Calculated properties

Task: estimate the N12 result for a cubic Co1 V1(1 1 0) slab (Pm-3m, no. 221) (10.1 Å thin film).
Answer: magnetic moment per atom 0.60 μB per atom

Q: What does BEEF-vdW give for a 2D sheet of orthorhombic Fe1 Ge1 O1 Se1 (Pca2$_{1}$, no. 29) (2-layer) (remark: not the ground state)?
A: The magnetic moment per atom is 1.00 μB per atom.